| formula | case | method | remark | result |
|---|---|---|---|---|
| reaction Mo(N(CH3)2)4* → Mo(CH3NCH2)(N(CH3)2)3* + H* on Si-terminated tetragonal MoSi2(112) precovered with 4.8 I per nm² | cell cross-section 1.65 nm^2 | r2SCAN+rVV10//rev-vdW-DF2 | the same calculation in rev-vdW-DF2 missed its lab check on clean surfaces' barriers; the layer rearranges into a higher form than its reference, and a lower one may exist; it binds differently on the clean surface | ETS(covered) − ETS(clean), both relative to the gas phase 1.72 eV |
| HBr on the clean SrO-terminated tetragonal SrTiO3(001) surface | undissociated, 0.83 molecules/nm² | r2SCAN+rVV10 | the real surface's reconstruction is left out; at best metastable, as a reacted form is lower in r2SCAN+rVV10 | energy cost of deforming the surface to its adsorbed geometry 0.01 eV; ΔE_def of the adsorbate 0.01 eV; interaction energy of the deformed adsorbate and surface -0.45 eV; ΔEc,nl on adsorption (nonlocal dispersion term) -0.13 eV; adsorption ΔZPE 0.05 eV; highest-frequency harmonic mode of the adsorbate 2407 cm^-1 |
| C substituting for Si at the coincidence interface of tetragonal MoSi2(110) with N-terminated TiN(111) | one solute atom per 0.71 nm², matched at 4:9 surface cells, rotated by 0.1°, TiN strained by 0.9% and 0.6% | PBEsol | not checked against measurements; an idealized interface, with no sites tried inside the TiN | lowest segregation energy, referenced to a substitutional site in bulk MoSi2 (negative values favour segregation) -1.76 eV |
| an intermediate of the gas-phase silylation IrCl3 + SiH2Cl2 → Ir(SiHCl2)Cl2 + HCl | triplet, whose only reacting bonds are the old Ir-Cl and the new Ir-Si | ωB97M-V//ωB97X-D3(BJ) | not checked against measurements; strong spin-orbit coupling is left out | enthalpy relative to the separated reactants at 298 K -91.9 kJ/mol |